DFT results

Compound; Symmetry; Theory; Result
ScCoH3; Cmcm; r2SCAN meta-GGA; "effective mass of holes in the a direction 1.5 m₀; hole mass parallel to the c-axis 2.1 m₀; b-axis hole mass m_h,b 2.4 m₀"
orthorhombic Ag7S2BrCl2; Imm2; r2SCAN meta-GGA; "hole mass parallel to the c-axis 0.60 m₀; effective mass of holes in the a direction 2.7 m₀"
monoclinic Cu2CdSnTe3S; Cm; r²SCAN+rVV10; "hole effective mass at 14° from the a* axis 0.24 m₀; hole mass 14° off the c-axis 0.83 m₀; b-axis hole mass m_h,b 2.0 m₀"
monoclinic Rb3La2YO6; C2/m; r2SCAN meta-GGA; "effective mass of holes at 11° to the a-axis 2.1 m₀; b-axis hole mass m_h,b 3.0 m₀; hole eff. mass (11° from ab-plane normal) 15 m₀"